Computed values

We ran GGA-PBEsol on Ruddlesden-Popper Ba2SnO4 (#139) ((110) in-plane biaxial strain of +3%) and found that its total energy per atom referenced to zero strain is 17.25 meV/atom and its average of the two in-plane principal stresses (tension taken as positive) is 5.547 GPa. When W4Se7Te (#8) (under biaxial strain of +2.4% in the (100) plane, other dimensions fixed) is calculated with PET-OMat-S+D3(BJ) (machine-learned potential), the total energy per atom referenced to zero strain is 15.37 meV/atom and the average of the two in-plane principal stresses (tension taken as positive) is 4.763 GPa. When KTaO3 (Pm-3m) (+2% biaxial strain in the (001) plane, other dimensions held) is calculated with GGA-PBE, the total energy per atom referenced to zero strain is 14.33 meV/atom and the average of the two in-plane principal stresses (tension taken as positive) is 8.665 GPa. We ran GGA-PBEsol on LaZn5 (P6/mmm) (-0.8% biaxial strain in the (0001) plane) (remark: doubtful) and found that its total energy per atom referenced to zero strain is 1.268 meV/atom. We ran GGA-PBEsol on HfTiZr2O8 (#121) (under biaxial strain of +2.25% in the (001) plane, other dimensions fixed) and found that its total energy per atom referenced to zero strain is 18.63 meV/atom and its average of the two in-plane principal stresses (tension taken as positive) is 11.67 GPa. When CdSiSeTe2 (#160) ((0001) in-plane biaxial strain of -3.6%) is calculated with DFT-LDA, the total energy per atom referenced to zero strain is 23.88 meV/atom and the average of the two in-plane principal stresses (tension taken as positive) is -4.537 GPa. When an isolated sheet of Sb2Te3 (biaxial in-plane strain ε = +1%) is calculated with r²SCAN, the total energy per atom referenced to zero strain is 1.244 meV/atom and the average in-plane stress (tensile positive) is 0.807 N/m. We ran PET-OMAD-S (machine-learned potential) on RbSrLaTeO6 (F-43m) (-0.8% biaxial strain in the (111) plane) (remark: doubtful: the cells may differ in a second way, such as a distortion that only some of them made, so their differences needn't come from the stated change) and found that its total energy per atom referenced to zero strain is -18.97 meV/atom and its average of the two in-plane principal stresses (tension taken as positive) is 2.525 GPa. We ran PET-MAD-S 1.6 (machine-learned potential) on Hf2Ge (#140) ((100) in-plane biaxial strain of +1.5%) and found that its total energy per atom referenced to zero strain is 6.276 meV/atom and its average of the two in-plane principal stresses (tension taken as positive) is 3.399 GPa. We ran PET-OMat-S (machine-learned potential) on Zn4InGaO7 (#194) ((0001) in-plane biaxial strain of +2.4%) and found that its total energy per atom referenced to zero strain is 9.945 meV/atom and its average of the two in-plane principal stresses (tension taken as positive) is 5.161 GPa. We ran PET-OMAD-S (machine-learned potential) on PdSe (#84) ((001) in-plane biaxial strain of -3%) and found that its total energy per atom referenced to zero strain is 15.39 meV/atom and its average of the two in-plane principal stresses (tension taken as positive) is -4.229 GPa. When PtNiGeSi (P21/m) (-2.25% biaxial strain in the (100) plane) is calculated with PET-OMAD-S (machine-learned potential), the total energy per atom referenced to zero strain is 8.759 meV/atom and the average of the two in-plane principal stresses (tension taken as positive) is -4.430 GPa. When Mo2S3Te (#187) ((0001) in-plane biaxial strain of -2%) is calculated with DFT-LDA, the total energy per atom referenced to zero strain is 11.27 meV/atom and the average of the two in-plane principal stresses (tension taken as positive) is -5.155 GPa. We ran GGA-PBE on Al2PAs (#160) ((0001) in-plane biaxial strain of +1.2%) and found that its total energy per atom referenced to zero strain is 3.189 meV/atom and its average of the two in-plane principal stresses (tension taken as positive) is 1.934 GPa. We ran revPBE on LaSb5O12 (R-3m) (+2.4% biaxial strain in the (0001) plane) and found that its total energy per atom referenced to zero strain is 9.663 meV/atom and its average of the two in-plane principal stresses (tension taken as positive) is 4.065 GPa. When Sn2Si3Ge5 (#119) ([110] axis strained uniaxially by -2.4%) is calculated with GGA-PBEsol, the total energy per atom referenced to zero strain is 3.681 meV/atom and the uniaxial normal stress (compression negative) is -1.944 GPa.